Simulation summary

Task: estimate the r2SCAN on HSE06 geometries result for the Ga_{As}–Si_{As} center in zinc-blende GaAs (charge 0, spin 1/2, about C1 symmetry, nucleus: As with 4 Ga at 2.45 to 2.47 Å, 4.01 Å from the atom with the most spin) (remark: sensitive to the k-mesh; the isotropic part lacks core polarization; in a test radical the isotropic part was over 25% off the all-electron value).
Answer: A_iso(⁷⁵As) 38.0 MHz and ⁷⁵As anisotropic HFCC (A∥ − A_iso)/2 25.0 MHz